Formula  Space group  System  Method  Average nearest-neighbor outward relaxation at the defect site [angstrom]  Displacement d_max of the most displaced host atom [angstrom]
rubidium tungstate (Rb2WO4)  P-1  neutral O vacancy (VO) (site 2 of 3), 28-atom cell  DFT-PBEsol  0.288  0.288
ordered Ge0.25Si0.75O2  Cmmm  neutral Si vacancy (VSi) (site 2 of 2), 24-atom cell  DFT-r2SCAN  0.109  0.122
Cd2Zn3SeTe4  Cm  neutral Zn-on-Cd antisite (next to 3 Se and 1 Te), 30-atom cell  DFT-PBEsol  -0.147  0.152
ordered GaTe0.5Se0.5  P3m1  neutral Se on the Te site (SeTe) (site 1 of 2), 32-atom cell  PBE+D3(BJ)  -0.058  0.058
ordered Mg0.75Zn0.25O  C2/m  neutral Mg vacancy (VMg) (site 1 of 2), 32-atom cell  DFT-PBEsol  0.155  0.192
SnSSe  P3m1  neutral S vacancy (site 4 of 4), 36-atom cell  PBE+D3(BJ)  0.052  0.634
Mg4ZnO5  C2/m  neutral O vacancy (next to 4 Mg and 2 Zn), 30-atom cell  DFT-r2SCAN  -0.047  0.328
tetragonal WSi2  I4/mmm  neutral Si-on-W antisite, 27-atom cell  DFT-PBEsol  0.028  0.043
GeGa2Sb2Te7  P3m1  neutral Sb vacancy (VSb) (site 2 of 2), 36-atom cell  r2SCAN+rVV10  0.508  1.429
ordered WSi0.5Ge0.5  Pmm2  neutral Si vacancy (VSi), 32-atom cell  DFT-PBE  -0.034  0.174
HfTi2C3  P-3m1  neutral Ti vacancy, 24-atom cell  DFT-r2SCAN  0.081  0.082
Zr2PtNiSn2  R3m  neutral Sn vacancy (10-fold site), 24-atom cell  DFT-PBEsol  0.008  0.092
zirconium(IV) nitride (Zr3N4)  I4_1/amd  neutral Zr vacancy (VZr) (4-fold site), 28-atom cell  DFT-PBE  0.200  0.200
Na4Ag4SeSTe2  I4mm  neutral Na vacancy (VNa) (next to 4 Ag, 1 Se and 4 Te), 24-atom cell  DFT-r2SCAN  -0.006  0.100
ordered Ge0.1875Si0.8125  Pm  neutral Ge on the Si site (GeSi) (site 12 of 13), 32-atom cell  DFT-PBE  0.037  0.043
orthorhombic perovskite barium titanate  -  neutral O vacancy (VO) (next to 2 Ti), 30-atom cell  DFT-PBEsol  0.097  0.162